- Sc6Ge2PTe3 (space group C2/m), neutral Te vacancy (site 1 of 2), 36-atom cell, from the pure elements: DFT (LDA) (remark: doubtful: it includes the strain energy of another functional's geometry) defect formation energy 3.95 eV